Computed values

Hf3TiIn (Imm2), +3% [100] uniaxial strain | TPSS | density of states within about 0.2 eV of the Fermi energy 1.045 states/eV per atom